First-principles data

formula & symmetry & case & functional & computed band gap [eV] \\
\hline
AlWMo$_2$ & #123 & in the unit cell of Ti$_2$WAl & MS-PBEl & 0.00 \\
ZnBeSe$_2$ & #122 & - & DFT-r2SCAN & 3.16 \\